We ran HSE06 ΔSCF on r2SCAN+rVV10 geometries on a surface N atom (bonded to 4 Al; 2.4 Å below the surface's top heavy atom; one of 12 alike) of AlN(0001) surface with 3/4 of the topmost Al atoms terminated by OH and the remaining 1/4 by H₂O (remark: its lab check passed, but had no case like this; the slab has an unscreened polarization field; the surface is metastable, as it has a lower form) and found that its N 1s core ionization energy (vacuum-level reference, calibrated using one measured peak) is 401.73 eV.
When an O atom (bonded to 1 In and 2 Ga; 2.73 Å from the defect) at an O vacancy holding two H (charge +2; as one H on metal and a hydroxyl; the missing O was bonded to 2 In and 2 Zn; nearest metals In at 1.9 Å, In at 2.1 Å, Zn at 2.4 Å, Zn at 3.1 Å and Ga at 3.6 Å) in InGaZnO₄ in a low-density amorphous state at 5.53 g/cm³ is calculated with r2SCAN (remark: not checked against measurements; a learned potential made the glass; without the cell's charged background, about 0.2 eV higher per unit of positive charge; with the core hole its sign may differ), the initial-state O 1s core-level binding energy shift relative to the O average in the defect-free film is 0.32 eV and the initial-state chemical shift of the O 1s XPS binding energy from the same atom's defect-free value is 0.31 eV.
When the reaction Ti(Cp)* → Ti(cyclo[CCHCHCHCH])* + H* on Si-terminated C54-TiSi2(111) is calculated with RPBE//rev-vdW-DF2 (remark: the barrier may be too low, as DFT didn't follow the whole path), the reaction barrier measured from the adsorbed reactant is 2.12 eV.
We ran r2SCAN+rVV10 on the reaction O-H* + TiBr4 → O-TiBr3* + HBr (first ligand exchange) on hydroxylated α-cristobalite SiO₂(101) (single silanols, 4.9 OH/nm²) (lateral cell size 1.63 nm²) and found that its d_Ti–O (newly formed bond, final state) is 1.76 angstrom.